Simulation summary

| Formula | Symmetry | Case | Theory | Remark | Result |
|---|---|---|---|---|---|
| β-WSi2 | - | Li at the W position, 1 in 9 | N12 | - | calculated HOMO-LUMO gap 0.000 eV |
| ordered Hf0.6Zr0.2Ti0.2Se2 | - | S at the Se position (site 2 of 10) in a sheet, 1 in 20 | DFT (PBEsol) | doubtful: it relaxed to a cell whose proportions differ from the given one's by over 8% | calculated HOMO-LUMO gap 0.135 eV |
| ordered Si0.5Ge2.5N4 | Pm | neutral Ge-site vacancy (site 3 of 5), 28-atom cell | HSE06 hybrid DFT | - | calculated HOMO-LUMO gap 1.478 eV; net magnetic moment of the simulation cell (spin only) 4 μB; maximum spin magnetic moment on a single atom 0.619 μB |
| In5GaP5Sb | Pmm2 | neutral In-site vacancy (site 2 of 5), 24-atom cell | DFT (PBEsol) | - | calculated HOMO-LUMO gap 0.000 eV |